formula; space group; functional; remark; energy of mixing ΔE_mix (reference states: YCuO₂ and GaCuO₂, both in space group P63/mmc) [meV/atom]
orthorhombic Cu₂GaO₄Y; Imm2; LDA+U; doubtful: it includes the strain energy of another functional's geometry; 94.97